DFT results

With r2SCAN0, we obtain for monoclinic Cu2ZnIn2Se4S (Cm) (remark: doubtful: it includes the strain energy of another functional's geometry) a Cu2ZnIn2Se5–Cu2ZnIn2S5 mixing energy (Cm endmembers as reference) of 3.767 meV per atom.